MgAu4Zn3 (P4/mmm)
functional: r2SCAN meta-GGA
shear modulus of elasticity: 24.7 GPa
Young's modulus E: 69.4 GPa
Poisson's ratio: 0.40
density: 13.1 g/cm3
inverse volume compressibility: 121 GPa
elastic anisotropy index Aᵁ: 7.8